Calculated properties

1. β-Si3N4(0001) with 6.0 NH2 and 6.0 NH per nm², band of the umbrella of CH3 bonded to N (2 modes per cell) at the reacting site before the step N-Hf(NH2)(NEtMe)2* + NH3 → N-Hf(NH2)2(NEtMe)* + HNEtMe (earlier: Hf(NEtMe)4 binds at N-H and loses NEtMe as HNEtMe, then NH3 replaces the grafted group's NEtMe with NH2, releasing HNEtMe), 1.5 nm² cell: r2SCAN+rVV10 (remark: such values missed their lab check in r2SCAN+rVV10) harmonic wavenumber of the band's lowest mode 1430 cm-1, harmonic wavenumber of the band's highest mode 1436 cm-1
2. a single Fe adatom on Au(100): transition-state theory on PBEsol with r2SCAN+rVV10's prefactor (remark: the same calculation in r2SCAN+rVV10 missed its lab check on barriers) rate per path of hopping in the easiest direction (25 °C) 8.2e-08 s⁻¹, rate per path of hopping in the easiest direction (100 °C) 0.00079 s⁻¹, rate per path of hopping in the easiest direction (250 °C) 28 s⁻¹, rate per path of hopping in the easiest direction (400 °C) 9400 s⁻¹
3. bilayer of MoSiGeN4 (N-Si-N-Mo-N-Ge-N from the bottom) on WSi2N4 in AbBcBbA BcCaCcB stacking, sites lettered from the bottom, anions in capitals, strained to a common lattice: optB86b-vdW (remark: not checked against measurements) interlayer spacing between the facing atomic planes 2.987 Å, electrostatic potential step (vacuum above minus below) -414.1 mV, interlayer shear mode of rigid layers 15.9 cm-1, interlayer breathing mode of rigid layers 28.7 cm-1
4. amorphous InGaZnO4 generated with a cooling rate of 3 K/ps, In atom (bonded to 5 O; 2.65 Å from the defect) at an O vacancy holding two H (charge +2; as one H on metal and a hydroxyl; the missing O was bonded to 2 In and 2 Zn; nearest metals In at 2.1 Å, In at 2.1 Å, Zn at 2.2 Å, Zn at 2.5 Å and Ga at 3.4 Å): DFT-r2SCAN (remark: such values missed their lab check, which had only other elements; a learned potential made the glass) quadrupole coupling C_Q of ¹¹⁵In -272 MHz, field-gradient asymmetry η 0.62
5. V_O defect in the vicinity of the interface between a-Al2O3 and the (11-20) surface of ZnO, 1.7 Å into the amorphous Al2O3 from interface 1, total charge 0, reaction: the O vacancy + H2 → 2 H on its cations: r2SCAN+rVV10 (remark: one path at one site in one model; the products have a lower arrangement; not checked against measurements) energy of the final state relative to the neutral site alone and H2 in the gas -0.30 eV
6. monoclinic gallium sesquioxide, Li replacing Ga neighboring an O vacancy defect, charge +2, spin 1, on the Ga site with 4 O at a mean 1.84 Å and the O site with 3 Ga at a mean 1.91 Å, about Cs symmetry, nucleus: Ga with 4 O at 1.82 to 1.86 Å, 3.3 Å from the atom with the most spin: PBEsol on HSE06 geometries (remark: the isotropic part lacks core polarization) isotropic ⁶⁹Ga hyperfine coupling a -25.6 MHz, axial ⁶⁹Ga hyperfine coupling b (A∥ = a + 2b) 0.64 MHz
7. a-InGaZnO (In:Ga:Zn = 1:2:1), O atom (bonded to 2 Ga and 1 Zn; 2.73 Å from the defect) at an O vacancy holding one H (charge -1; as H on metal; the missing O was bonded to 2 In, 1 Ga and 1 Zn; nearest metals Zn at 1.9 Å, In at 2.3 Å, In at 2.3 Å, Ga at 2.5 Å and In at 3.4 Å): LAK on r2SCAN geometries (remark: such values missed their lab check; a learned potential made the glass; it may ionize in a larger cell; metals trap two of the electrons, and in HSE06 such forms are almost never as stable as charge +1) quadrupole coupling C_Q of ¹⁷O 3.93 MHz
8. otherwise clean GaP(001)-2×4 with mixed dimers, reaction AsH3(g) + Cl* → AsH2* + HCl(g) (exchange with a surface group; the molecule's H atom bonds to the surface group's Cl atom, and the rest of the molecule stays on the surface) at a surface Ga atom, a neighbouring P bears H, 2.36 nm² cell: transition-state theory on r2SCAN+rVV10 (remark: not checked against measurements; the barrier may be largely the molecule's release from another site; the products lie above the transition state) log10 of the rate of crossing the barrier in s⁻¹ (from the gas at 1 Torr, per free site, 400 °C) -0.7, log10 of the rate of crossing the barrier in s⁻¹ (from the gas at 1 Torr, per free site, 550 °C) -0.2, log10 of the rate of crossing the barrier in s⁻¹ (from the gas at 1 Torr, per free site, 700 °C) 0.3, log10 of the rate constant of crossing the barrier in s⁻¹ (from the adsorbed state, 400 °C) 3.4, log10 of the rate constant of crossing the barrier in s⁻¹ (from the adsorbed state, 550 °C) 4.9, log10 of the rate constant of crossing the barrier in s⁻¹ (from the adsorbed state, 700 °C) 6.0
9. clean Cu(100) surface, C atom (bonded to 3 H and Si; one of 3 alike) of intact adsorbed SiMe3(NMe2), coverage 0.99 per nm²: RPBE ΔSCF on r2SCAN+rVV10 geometries (remark: its lab check passed, but had no case like this; the hole is probably overscreened in this small cell) core-level C 1s binding energy (from the Fermi level, calibrated to one measured line) 284.47 eV
10. α-In2Se3-structured Al2Se3 single layer, relaxed from a polar start, fourfold metal below and sixfold above: PBEsol with spin-orbit coupling (remark: not checked against measurements; another form is lower than the polar one) valence band maximum relative to the vacuum above (at Γ) -6.389 eV, conduction band minimum relative to the vacuum above (at M) -4.901 eV
11. reaction Rh(CH2CHCHCH2)(Cp)* → Rh(Cp)* + CH2CHCHCH2* on Rh(111) precovered with 5.7 NH per nm², 1.57 nm² cell: optB88-vdW//rev-vdW-DF2 (remark: the same calculation in rev-vdW-DF2 missed its lab check on clean surfaces' barriers; the barrier may be too high, as the path starts above the reactants' lowest state; the saddle has no imaginary mode on a rigid slab; DFT didn't follow the whole path; the clean surface's value is doubtful) energy of the transition state less that on the clean surface, both relative to the gas 2.04 eV
12. AlP in F-43m, Cu on Al's site at the Al core of the 30° Shockley partial, Burgers vector 1/6⟨112⟩, line along ⟨110⟩, glide plane (111), core structure: glide set, with its core atoms paired along the line, one defect per 15.5 Å of line: HSE06 on r2SCAN geometries (remark: not checked against measurements) most stable charge state (at the core, Fermi level 55% of the way up the gap) 0.00 e, most stable charge state (in the bulk, Fermi level 55% of the way up the gap) -1 e, transition level above the bulk valence band (+1/0, in the bulk) 0.16 eV, transition level above the bulk valence band (0/-1, in the bulk) 0.63 eV, transition level above the bulk valence band (-1/-2, in the bulk) 1.35 eV
13. amorphous Al2SiO5, reaction Al-O + NH3 → Al-NH2 + H-O of one molecule with one Al-O bond, at one 1.8 Å bond picked as typical, with the attacked Al bonded to 4 O, and the leaving O to 1 Si and 2 Al at angles of 92° and 138° to the bond, in the product: r2SCAN+rVV10 (remark: a learned potential made the glass; other bonds change too) distance from the attacked Al to the leaving O 2.48 Å, distance from the attacked Al to the molecule's N 1.91 Å, distance from the molecule's N to the transferred H 3.38 Å, distance from the leaving O to the transferred H 0.99 Å
14. the aqueous cleavage of the Si-H bond of Si(SiH3)3-H (a cluster model of silicon) by F⁻, 4 further explicit waters, etchant at 1 mol/L, an alternative to the lowest path found, direct path with no adduct: ωB97M-V/SMD//B3LYP-D4 (remark: this method missed its lab check) Gibbs energy barrier at 25 °C (largest rise from the reactants or any minimum reached first) 134.1 kJ/mol
15. the reaction cyclo[CH(O)CH2CH2CHCHCH2CH2CH]* + O* → cyclo[CCH(O)CH2CH2CHCHCH2CH2]* + OH* on Ir(100): optB88-vdW//rev-vdW-DF2 (remark: the same calculation in rev-vdW-DF2 missed its lab check) activation barrier from the separately adsorbed reactants 0.67 eV
16. Ti on Mo's site in free-standing monolayer MoS2 (2H) under 2% biaxial compression: DFT-HSE06 (remark: such sites, shapes and spins missed their lab check) distance from the Ti atom to its nearest neighbour, S (charge +1) 2.39 Å, Bader charge of the Ti atom (charge +1) 1.71 e, distance from the Ti atom to its nearest neighbour, S (charge 0) 2.37 Å, Bader charge of the Ti atom (charge 0) 1.70 e, net spin moment (charge -1) 1 μB, distance from the Ti atom to its nearest neighbour, S (charge -1) 2.35 Å
17. decomposition of surface-bound cyclo[CH(SiCl2)CHCHCHCH] to surface cyclopentadienyl and surface SiCl2 on Mo5Si3(110) terminated by Si: RPBE//rev-vdW-DF2 (remark: not checked against measurements) reaction energy (each species adsorbed separately) 0.21 eV
18. alpha-Al2O3 in R-3c, Hf on Al's site next to Si on Al's site, charge +1, spin 1/2, about C3 symmetry, nucleus: Al with 6 O at 1.83 to 2.05 Å, 3.37 Å from the atom with the most spin, mean of 3 alike: r2SCAN on HSE06 geometries (remark: this charge is never the stable one) quadrupole coupling eQVzz/h of ²⁷Al 3.71 MHz, net spin on the atom (in its Voronoi cell) 0.002 electrons
19. InSb:Cd (F-43m, N_Cd = 9.0×10²⁰ cm⁻³, 6.25% of In sites), periodic array of neutral dopants, at the undoped r2SCAN+rVV10 lattice, no spin-orbit coupling: LAK on r2SCAN geometries (remark: not checked against measurements) band velocity relative to the undoped band's (corrected for the array's band folding, at the Fermi surface) 1, spectral weight kept by the unfolded band (at the Fermi surface) 89 %, share of the band on Cd (at the Fermi surface) 3.0 %, share of the band on the replaced atom before doping (at the Fermi surface) 1.4 %
20. non-crystalline In-Ga oxide of metal composition In:Ga = 2:1, O atom (bonded to 2 In and 1 Ga; 3.21 Å from the defect) at interstitial H (charge -1; as a hydroxyl; nearest metals Ga at 2.3 Å, In at 2.4 Å, In at 2.5 Å, In at 2.7 Å and In at 2.8 Å): DFT-r2SCAN (remark: such values missed their lab check; a learned potential made the glass; it may ionize in a larger cell; metals trap two of the electrons, and in HSE06 such forms are almost never as stable as charge +1) quadrupole coupling C_Q of ¹⁷O -3.52 MHz, field-gradient asymmetry η 0.75
21. HfCp2Cl2 adsorbed on Hf/N-terminated HfN(100): detailed balance with unit sticking on optB88-vdW//rev-vdW-DF2 (remark: the same calculation in rev-vdW-DF2 missed its lab check on binding energies) log10 of the desorption rate constant in s⁻¹ (200 °C) -3.5, log10 of the desorption rate constant in s⁻¹ (300 °C) 0.1, log10 of the desorption rate constant in s⁻¹ (400 °C) 2.6
22. gas-phase dissociative electron attachment e⁻ + ZrH(vinyl)3 → Zr(vinyl)3 + H⁻: CCSD(T)//ωB97X-D3(BJ) (remark: not checked against measurements) thermochemical threshold energy at 0 K 2.29 eV
23. the product complex of the gas-phase ligand exchange Ni(tmeda)Cl2 + Al(C2H5)3 → Ni(tmeda)(C2H5)Cl + Al(C2H5)2Cl, triplet; tmeda: tetramethylethylenediamine: PW6B95-D3(BJ)//ωB97X-D3(BJ) (remark: not checked against measurements) enthalpy at 298 K relative to the separated reactants -119.6 kJ/mol
24. α-cristobalite SiO2(101) with 4.9 single silanols per nm², reaction O-TaCl2(OH)2* + H2O → O-TaCl(OH)3* + HCl (co-reactant's ligand exchange; following O-H* + TaCl5 → O-TaCl4* + HCl and then O-TaCl4* + H2O → O-TaCl3(OH)* + HCl and then O-TaCl3(OH)* + H2O → O-TaCl2(OH)2* + HCl; the grafted Ta is bonded to one O and one OH of the surface), 1.63 nm² cell: RPBE//r2SCAN+rVV10 (remark: r2SCAN+rVV10 missed its lab check on barriers; the saddle may be that of another motion) activation barrier (from the adsorbed state) 0.47 eV, transition-state energy (relative to the separated reactants) 0.13 eV, reverse barrier (from the adsorbed products) 0.01 eV, overall barrier (largest rise from any state to a later one, desorption included) 0.64 eV
25. gas-phase oxidative addition CuCp + HCl → CuHCpCl: PW6B95-D3(BJ) on a saddle from the learned potential OrbMol-v2 (remark: not checked against measurements; DFT didn't confirm this saddle) transition-state electronic energy relative to the separated reactants (singlet path) -28.8 kJ/mol
26. elemental tantalum in Im-3m, one sulfur atom captured by a single vacancy, S next to 5 Ta, including the vacancy's formation, S taken from H2S with release of H2: RPBE on rescaled r2SCAN geometries (remark: not checked against measurements) solution energy (without zero-point energy) 0.63 eV, solution energy (with zero-point energy from r2SCAN) 0.54 eV
27. clean Cu2O(111), C atom (bonded to 3 C and Ru; one of 2 alike) of intact adsorbed Ru(EtCp)2, coverage 0.81 per nm²: r2SCAN on r2SCAN+rVV10 geometries (remark: another termination may be more stable; the surface is metastable, as it has a lower form; less sure, as electrons probably drifted into a level that the hole pulls down) Bader charge of C (with the core hole, counting its charge) -1.18 e, adsorbate's gain of Bader electrons with the core hole (which overstates the charge transfer) 0.19
28. the gas-phase dissociation VEt3(OH)⁻ → VEt2(OH)⁻ (rearranged) + C2H5: ωB97M-V//ωB97X-D3(BJ) (remark: not checked against measurements) dissociation energy at 0 K 2.53 eV
29. a-InGaZnO (In:Ga:Zn = 3:1:1), In atom (bonded to 6 O; to 5 O without the defect; 1.97 Å from the defect) at an O vacancy (charge +2; the missing O was bonded to 2 In and 2 Zn; nearest metals In at 2.0 Å, In at 2.2 Å, Zn at 2.6 Å, Zn at 2.9 Å and Zn at 3.1 Å): DFT-r2SCAN (remark: such values missed their lab check, which had only other elements; a learned potential made the glass; includes a lasting rearrangement of the glass) quadrupole coupling C_Q of ¹¹⁵In 178 MHz, field-gradient asymmetry η 0.23
30. a-InGaZnO (In:Ga:Zn = 10:1:1), O atom (neighbours In at 2.10 Å (which has 4 O), In at 2.11 Å (6 O), In at 2.12 Å (5 O), Zn at 2.49 Å (5 O); 3.54 Å from the defect) at an O vacancy holding one H (charge 0; as H on metal; the missing O was bonded to 2 In and 1 Ga; nearest metals In at 2.1 Å, Ga at 2.2 Å, In at 2.4 Å, Zn at 3.8 Å and In at 3.9 Å): LAK on r2SCAN geometries (remark: a learned potential made the glass; it may ionize in a larger cell; this form is never the stable one in HSE06) net s spin on the atom (in its PAW sphere) 0.005 electrons, net p spin on the atom (in its PAW sphere) 0.065 electrons
31. clean Si0.25Ge0.75(001)-2×1, band of the Si-H stretch of SiH bonded to two Cl and Si (one mode per cell) at the reacting site after the step SiH2Cl2(g) → SiHCl2* + H* (at the two atoms of one dimer (bare Si and bare Si)), 2.5 nm² cell: rev-vdW-DF2 (remark: not checked against measurements; the product may have lower forms) infrared intensity (per cell, field normal to the surface) 0.9 km/mol
32. gaseous Si(NMe2)3(NEtMe), name: tris(dimethylamino)(ethylmethylamino)silane: binary-encounter-Bethe (BEB) theory on G0W0 levels//ωB97X-D3(BJ) (remark: not checked against measurements) total electron-impact ionization cross section at 50 eV 39.2 Å², total electron-impact ionization cross section at 70 eV 41.3 Å², total electron-impact ionization cross section at 100 eV 40.0 Å², total electron-impact ionization cross section at 200 eV 31.5 Å², total electron-impact ionization cross section at 500 eV 18.3 Å², total electron-impact ionization cross section at 1000 eV 11.1 Å²